Cd3ZnO4 (Cm) by DFT-LDA → formation energy -1.31 eV/atom
anatase (TiO2) by GGA-PBEsol → formation energy -3.16 eV/atom; vs measured: formation enthalpy = -940 kJ/mol (anatase, 298 K)
Y2TaPO8 (Cm) by r²SCAN (remark: doubtful: it includes the strain energy of another functional's geometry) → formation energy -3.11 eV/atom
HfTaSi (Ima2) by MACE-MPA-0 (machine-learned potential) → formation energy -0.64 eV/atom
PbGe4Si7 (Cm) by r²SCAN+rVV10+SOC (remark: doubtful: it includes the strain energy of another functional's geometry) → formation energy 0.12 eV/atom
TiYSc2O6 (P4/mmm) by GGA-PBEsol → formation energy -2.62 eV/atom
La2O3 (Pbcn) by PBE+D3(BJ) (remark: doubtful: it includes the strain energy of another functional's geometry) → formation energy -3.37 eV/atom; vs measured: La2O3 (A-type, P-3m1): formation enthalpy = -1793.7 kJ/mol (298 K)
GaAl3O6 (R3) by PBEsol+D3(BJ) → formation energy -2.98 eV/atom
ScAl3B2N6 (P1) by PET-MAD-S 1.6+D3(BJ) (machine-learned potential) → formation energy -1.45 eV/atom
CdAs2SnS6, two-dimensional (2D) nanosheet by optB88-vdW → formation energy -0.22 eV/atom
MoReS2Te2 (P-6m2) by GGA-PBEsol (remark: doubtful: it includes the strain energy of another functional's geometry) → formation energy -0.35 eV/atom
Ag3Cu3SnBi (Pmm2) by r²SCAN+D3(BJ) (remark: doubtful: it includes the strain energy of another functional's geometry) → formation energy 0.16 eV/atom
Al7N2P3As2 (Imm2) by PET-OMat-S (machine-learned potential) → formation energy -0.59 eV/atom
ZrGeO4 (Cmmm) by DFT-LDA (remark: doubtful: it includes the strain energy of another functional's geometry) → formation energy -2.93 eV/atom
2H-CuInO2 by DFT-LDA → formation energy -1.37 eV/atom
HfZr2N3 (P-3m1) by optB88-vdW → formation energy -2.02 eV/atom
HfPtS4 (P2/m) by GGA-PBE (remark: doubtful: it includes the strain energy of another functional's geometry) → formation energy -0.87 eV/atom
Sr4Ir3CrO12 (P-1) by PBE+U → formation energy -2.18 eV/atom
MnFe6Pt (Cmmm) by r²SCAN (remark: doubtful: it includes the strain energy of another functional's geometry) → formation energy -0.06 eV/atom
Ba3Hf2Te7 (I4/mmm) by GGA-PBE (remark: doubtful: it includes the strain energy of another functional's geometry) → formation energy -1.17 eV/atom
SnSe2O6 (Pa-3) by MACE-MPA-0 (machine-learned potential) → formation energy -1.22 eV/atom
W4AlS8 (F-43m) by r²SCAN (remark: doubtful: it includes the strain energy of another functional's geometry) → formation energy -0.88 eV/atom
KScHf2O6 (Amm2) by DFT-LDA (remark: doubtful: it includes the strain energy of another functional's geometry) → formation energy -3.50 eV/atom
Na2YAuCl6 (Fm-3m) by GGA-PBE → formation energy -1.50 eV/atom